First-principles data

Calculations on SrRuO4 (I41/a) with r2SCAN+DMFT at 600 K with no U on the anions (remark: as a metal, which may be false) yield a visible light transmittance of a 10 nm film (DMFT) of 77.8 % and a paramagnetic gap from the DMFT optics calculation of 0.0 eV.